When orthorhombic sodium hydrogen difluoride (Pnnm) is calculated with DFT (PBEsol) (remark: doubtful), the hole mass (harmonic mean over directions) is 7.816 m_e.

When Ag2SnSe3 (Cm) is calculated with WC, the calculated gap between filled and empty levels is 0.000 eV.